First-principles data

- gas-phase protolysis TaH3Cp2 + HI → TaH2Cp2I + H2: ωB97X-D3(BJ) ΔS‡(298 K, 1 bar) relative to separated reactants on the singlet surface -127.3 J/(mol K), zero-point vibrational energy contribution to the enthalpy of activation from separated reactants along the singlet path 5.5 kJ/mol
- gas-phase PH3 activation by RhCl(PF3) through oxidative addition to yield RhH(PH2)Cl(PF3): ωB97X-D3(BJ) entropy of activation at 298 K and 1 bar relative to the separated reactants on the triplet path -138.9 J/(mol K), ΔE_ZPE (triplet TS minus separated reactants) 0.1 kJ/mol
- the gas-phase ligand exchange SiH2I2 + SiF4 → SiHFI2 + SiHF3: ωB97X-D3(BJ) ΔS‡(298 K, 1 bar) relative to separated reactants on the singlet surface -157.0 J/(mol K), zero-point vibrational energy contribution to the enthalpy of activation from separated reactants along the singlet path 5.3 kJ/mol
- gas-phase silylation MoH2(EtCp)2 + SiH4 → MoH2(EtCp)(SiH3) + EtCpH, EtCpH: 1-ethylcyclopentadiene: ωB97X-D3(BJ) ΔS‡(298 K, 1 bar) relative to separated reactants on the singlet surface -146.3 J/(mol K), zero-point vibrational energy contribution to the enthalpy of activation from separated reactants along the singlet path 1.5 kJ/mol
- gas-phase protolysis Pt(CH3)2(cod) + HN(CH3)2 → Pt(N(CH3)2)(CH3)(cod) + CH4, cod: 1,5-cyclooctadiene: ωB97X-D3(BJ) ΔS‡(298 K, 1 bar) relative to separated reactants on the singlet surface -192.2 J/(mol K), zero-point vibrational energy contribution to the enthalpy of activation from separated reactants along the singlet path -7.2 kJ/mol
- protolytic ligand substitution of In(CH3)3(g) with (CH3)3CNH2(g) that produces In((CH3)3CNH)(CH3)2(g) and releases CH4(g): ωB97X-D3(BJ) ΔS‡(298 K, 1 bar) relative to separated reactants on the singlet surface -185.6 J/(mol K), zero-point vibrational energy contribution to the enthalpy of activation from separated reactants along the singlet path -6.7 kJ/mol
- gas-phase silylation MgCp2 + SiH4 → Mg(SiH3)Cp + CpH: ωB97X-D3(BJ) ΔS‡(298 K, 1 bar) relative to separated reactants on the singlet surface -115.2 J/(mol K), zero-point vibrational energy contribution to the enthalpy of activation from separated reactants along the singlet path -4.0 kJ/mol
- gas-phase conversion of TiF4 to Ti(CH3S)F3 via protonolysis by CH3SH with release of HF: ωB97X-D3(BJ) ΔS‡(298 K, 1 bar) relative to separated reactants on the singlet surface -146.7 J/(mol K), zero-point vibrational energy contribution to the enthalpy of activation from separated reactants along the singlet path -2.4 kJ/mol
- gas-phase ligand exchange SiH(N(CH3)2)3 + Zn(C2H5)2 → SiH(CH2CH3)(N(CH3)2)2 + Zn(N(CH3)2)(C2H5): ωB97X-D3(BJ) ΔS‡(298 K, 1 bar) relative to separated reactants on the singlet surface -227.7 J/(mol K), zero-point vibrational energy contribution to the enthalpy of activation from separated reactants along the singlet path 12.0 kJ/mol
- gas-phase ligand-exchange reaction RhHCl2 + SiH4 → RhH2Cl + SiH3Cl: ωB97X-D3(BJ) entropy of activation at 298 K and 1 bar relative to the separated reactants on the triplet path -150.6 J/(mol K), ΔE_ZPE (triplet TS minus separated reactants) 6.2 kJ/mol
- gas-phase conversion of RuF5 to Ru(CH3O)F4 via protonolysis by CH3OH with release of HF: ωB97X-D3(BJ) ΔS‡ at 298 K and 1 bar, quartet path, relative to separated reactants -166.6 J/(mol K), change in zero-point energy from the separated reactants to the quartet-path transition state -1.7 kJ/mol
- protolytic ligand substitution of Ta(CH3)3Cl2(g) with CH3C(O)OH(g) that produces Ta(CH3C(O)O)(CH3)3Cl(g) and releases HCl(g): ωB97X-D3(BJ) ΔS‡(298 K, 1 bar) relative to separated reactants on the singlet surface -185.3 J/(mol K), zero-point vibrational energy contribution to the enthalpy of activation from separated reactants along the singlet path -6.9 kJ/mol
- gas-phase conversion of Ta(CH3O)(CH3)3Cl to Ta(CH3O)2(CH3)3 via protonolysis by CH3OH with release of HCl: ωB97X-D3(BJ) ΔS‡(298 K, 1 bar) relative to separated reactants on the singlet surface -168.7 J/(mol K), zero-point vibrational energy contribution to the enthalpy of activation from separated reactants along the singlet path -6.5 kJ/mol
- gas-phase ligand-exchange reaction AlH2(CH3) + SiH4 → AlH3 + SiH3CH3: ωB97X-D3(BJ) ΔS‡(298 K, 1 bar) relative to separated reactants on the singlet surface -155.3 J/(mol K), zero-point vibrational energy contribution to the enthalpy of activation from separated reactants along the singlet path 14.6 kJ/mol
- gas-phase abstraction Nb((CH3)3CN)(N(CH3)2)3 + CH3 → Nb(CH3C(CH2)(CH3)N)(N(CH3)2)3 + CH4: ωB97X-D3(BJ) entropy of activation at 298 K and 1 bar (doublet pathway, from separated reactants) -125.5 J/(mol K), change in zero-point energy on going from the free reactants to the doublet transition state -3.8 kJ/mol
- gas-phase reaction between Si(CH3)4 and SiHCl yielding the insertion product CH3SiHClSi(CH3)2CH3: ωB97X-D3(BJ) ΔS‡(298 K, 1 bar) relative to separated reactants on the singlet surface -165.0 J/(mol K), zero-point vibrational energy contribution to the enthalpy of activation from separated reactants along the singlet path 9.0 kJ/mol
- the gas-phase protolysis Nb(CH3)3Cl2 + HI → Nb(CH3)3ClI + HCl: ωB97X-D3(BJ) ΔS‡(298 K, 1 bar) relative to separated reactants on the singlet surface -161.3 J/(mol K), zero-point vibrational energy contribution to the enthalpy of activation from separated reactants along the singlet path 4.2 kJ/mol
- gas-phase reaction AlH2(Me-amd) → AlH2(CH3) + CH3NCNCH3, Me-amd: N,N'-dimethylacetamidinate: PBE0-D3(BJ) (remark: the same calculation in ωB97M-V missed its lab check on main-group barriers; the saddle lies below the separated products; a bond opens before this saddle, over an unknown barrier) ΔS‡ at 298 K and 1 bar for one step 11 J/(mol K)
- protolytic ligand substitution of RuF5(g) with HN(CH3)2(g) that produces Ru(N(CH3)2)F4(g) and releases HF(g): ωB97X-D3(BJ) (remark: spin-contaminated) entropy of activation at 298 K and 1 bar (doublet pathway, from separated reactants) -178.2 J/(mol K), change in zero-point energy on going from the free reactants to the doublet transition state -7.4 kJ/mol
- the gas-phase protolysis GeCl(OCH3)3 + CH3OH → Ge(OCH3)4 + HCl: ωB97X-D3(BJ) ΔS‡(298 K, 1 bar) relative to separated reactants on the singlet surface -176.6 J/(mol K), zero-point vibrational energy contribution to the enthalpy of activation from separated reactants along the singlet path 2.4 kJ/mol
- gas-phase conversion of SiH2(OCH3)2 to SiH3OCH3 via protonolysis by H2 with release of CH3OH: ωB97X-D3(BJ) ΔS‡(298 K, 1 bar) relative to separated reactants on the singlet surface -123.7 J/(mol K), zero-point vibrational energy contribution to the enthalpy of activation from separated reactants along the singlet path 12.1 kJ/mol
- gas-phase conversion of Si(CH3)(NH2)3 to Si(NH2)4 via protonolysis by NH3 with release of CH4: ωB97X-D3(BJ) ΔS‡(298 K, 1 bar) relative to separated reactants on the singlet surface -167.3 J/(mol K), zero-point vibrational energy contribution to the enthalpy of activation from separated reactants along the singlet path 0.7 kJ/mol
- gas-phase conversion of WCl4I to WCl3I2 via protonolysis by HI with release of HCl: ωB97X-D3(BJ) entropy of activation at 298 K and 1 bar (doublet pathway, from separated reactants) -154.7 J/(mol K), change in zero-point energy on going from the free reactants to the doublet transition state -2.0 kJ/mol
- gas-phase oxidative addition IrCp + CH3OH → IrH(CH3O)Cp: ωB97X-D3(BJ) ΔS‡(298 K, 1 bar) relative to separated reactants on the singlet surface -181.3 J/(mol K), zero-point vibrational energy contribution to the enthalpy of activation from separated reactants along the singlet path -4.3 kJ/mol
- the gas-phase addition MoO2(acac)2 + SiH2Cl2 → MoO(SiH2ClO)(acac)2Cl, acac: acetylacetonate: ωB97X-D3(BJ) ΔS‡(298 K, 1 bar) relative to separated reactants on the singlet surface -197.5 J/(mol K), zero-point vibrational energy contribution to the enthalpy of activation from separated reactants along the singlet path 5.1 kJ/mol
- gas-phase ligand-exchange reaction Ti(CH3)I3 + Al(CH3)3 → Ti(CH3)2I2 + Al(CH3)2I: ωB97X-D3(BJ) ΔS‡(298 K, 1 bar) relative to separated reactants on the singlet surface -182.2 J/(mol K), zero-point vibrational energy contribution to the enthalpy of activation from separated reactants along the singlet path 5.4 kJ/mol
- the gas-phase ligand exchange SnH2(CH3)2 + AlH3 → SnH3(CH3) + AlH2(CH3): ωB97X-D3(BJ) ΔS‡(298 K, 1 bar) relative to separated reactants on the singlet surface -152.6 J/(mol K), zero-point vibrational energy contribution to the enthalpy of activation from separated reactants along the singlet path 11.2 kJ/mol
- gas-phase ligand-exchange reaction SiHCl2CH3 + Al(CH3)3 → SiHCl(CH3)2 + Al(CH3)2Cl: ωB97X-D3(BJ) ΔS‡(298 K, 1 bar) relative to separated reactants on the singlet surface -194.7 J/(mol K), zero-point vibrational energy contribution to the enthalpy of activation from separated reactants along the singlet path 8.9 kJ/mol